Calculated properties

## InBi [P4/nmm]
r2SCAN+rVV10 results
bulk modulus: 36 GPa

## CaAlGeN₃ [Cc]
G₀W₀@r2SCAN results
calculated band gap by G0W0: 5.04 eV

## RaBON [R3c]
HSE results
calculated least direct gap: 3.53 eV

## YVO4 [I41/amd]
r²SCAN results
depth of the self-trapped electron's level: 1.28 eV
electron self-trapping energy: 0.39 eV

## Mn4As3Te [Cmmm]
r²SCAN results
volume: 19 Å³/atom

## Li₂Cu₂Mg₂PH₄Cl₉ [P1]
r²SCAN results
density: 2.42 g/cm³
energy above competing phases: 27 meV/atom
cohesive energy: 3.19 eV/atom

## CsRbSn₂P₂ (cesium rubidium tin phosphide) [P3m1], (112̄0) slab
r²SCAN results
surface energy: 0.4 J/m2

## BiAuO₂ (bismuth gold oxide) [P1̄]
r²SCAN results
net magnetic moment: 0.0 μB/atom

## PrRu₂Si₂ (praseodymium ruthenium silicide) [I4/mmm]
r²SCAN results
shear modulus: 86 GPa
Young's modulus: 214 GPa

## RaCuO₂ (radium copper oxide) [P4₂/mmc]
r2SCAN+U results
shear modulus: 48 GPa
Young's modulus: 125 GPa

## Ge3Si37C40 [Cm], B on C's site
the study of a defect (r2SCAN+rVV10, along one configuration coordinate) results
room-temperature width of the acceptor's emission band: 0.32 eV
defect's Huang-Rhys factor: 2.4

## Tl₄Ru₄O₁₃ (thallium ruthenium oxide) [F4̄3m]
r²SCAN results
shear modulus: 82 GPa
Young's modulus: 209 GPa

## KNa₇Ba₄Mg₄(PO₄)₈ [P1]
r²SCAN results
energy above competing phases: 22 meV/atom

## Mn₄Rh₃Te₄ (manganese rhodium telluride) [P4̄3m]
r²SCAN results
shear modulus: 29 GPa
Young's modulus: 78 GPa

## intermetallic Ta₂ReZn(311) surface [Fm3̄m]
GGA-PBEsol results
surface energy: 2.4 J/m2

## intermetallic Y₃Co₇Au₂ [Pmma]
r²SCAN results
remark: the magnetic order is undecided
largest atomic moment: 1.86 μB
magnetisation: 0.65 T
size of the spin polarisation at Fermi level: 45 %
lead of parallel spins over the best other order: 1 meV per magnetic atom

## Sc₂Zr₅O₁₃ (scandium zirconium oxide) [R3]
r²SCAN results
net magnetic moment: 0.0 μB/atom

## AgZn₂InTe₄ (silver zinc indium telluride) [I4̄2m]
r2SCAN+rVV10 results
net magnetic moment: 0.0 μB/atom

## MnTiO4 [P-421m], start: r²SCAN
DFT (r2SCAN) results
band gap of the r2SCAN run from which G0W0 starts: 1.22 eV

## Au₄Ti₁₁N₈ (gold titanium nitride) [R3̄m]
GGA-PBEsol results
density: 8.88 g/cm³
energy above competing phases: 33 meV/atom
states at Fermi level: 0.51 per eV per atom

## Ni₆P₂S [P6̄2m]
r2SCAN+rVV10 results
density: 7.52 g/cm³
energy above competing phases: 149 meV/atom
cohesive energy: 4.75 eV/atom
states at Fermi level: 0.66 per eV per atom

## CeBN₂ [P1̄]
r²SCAN results
formation energy: -1.5 eV/atom

## intermetallic Lu₃Zr₃Ni₂ [Amm2], H interstitial (Hᵢ)
r²SCAN results
binding energy of one added H atom: 1.05 eV
volume that one added H atom takes up: 2.1 Å³
change of the cell's net moment with one H atom added: -1.58 μB

## Sr2LuNbO6 [P21/c], neutral O vacancy
r²SCAN results
change of the net moment by a vacancy: 0.00 μB

## LiTmHfSe₄ (lithium thulium hafnium selenide) [P4₁22]
G₀W₀@r2SCAN results
remark: 4f levels left out
calculated excess of the least direct gap over the band gap by G0W0, before the exciton: 0.00 eV

## BaCa₄O₅ (barium calcium oxide) [I4/m], face: (0 0 1)
r²SCAN results
mean surface energy of the equilibrium shape: 0.57 J/m²
share of the equilibrium shape on its main form of face: 63 %
flatness of the equilibrium shape: 1.13
elongation of the equilibrium shape: 1
sphericity of the equilibrium shape: 0.81
formation energy of a 5 nm particle: -2.952 eV per atom

## intermetallic ThCo₂ [P6/mmm]
r2SCAN+rVV10 results
volume: 18 Å³/atom

## Ti14Sn4TaMoO40 [P-1]
r²SCAN results
bulk modulus: 197 GPa

## Sc₄N₃Br(0001) surface [P3m1]
r²SCAN results
surface energy: 0.0 J/m2

## Cd₂RuCl₆ (cadmium ruthenium chloride) [Pnnm]
r2SCAN+rVV10 results
net magnetic moment: 0.0 μB/atom

## LaPd₆ThS₈ (lanthanum palladium thorium sulfide) [Pm3̄]
GGA-PBEsol results
shear modulus: 35 GPa
Young's modulus: 95 GPa

## HfV₁₁O₁₈ (hafnium vanadium oxide) [P1]
r²SCAN results
density: 5.57 g/cm³
energy above competing phases: 10 meV/atom
cohesive energy: 6.36 eV/atom
states at Fermi level: 0.08 per eV per atom